DFT results

formula, symmetry, functional, remark, result
IrGe, "Pnma, No. 62", DFT-r2SCAN, -, N(E) within ~0.2 eV of EF 0.516 states/eV per atom
Ni2RhAl, "P4/mmm, No. 123", HISS, doubtful: it relaxed to a cell whose proportions differ from the given one's by over 8%, N(E) within ~0.2 eV of EF 0.262 states/eV per atom; spin polarization near the Fermi level -28.93 %; maximum local spin moment 0.889 μB
BaY3Pd, "Pm-3m, No. 221", DFT-r2SCAN, doubtful, N(E) within ~0.2 eV of EF 1.293 states/eV per atom
TlAu2Sb, "R-3m, No. 166", BEEF-vdW, -, N(E) within ~0.2 eV of EF 0.484 states/eV per atom; ⟨vF⟩ 8.358 10⁵ m/s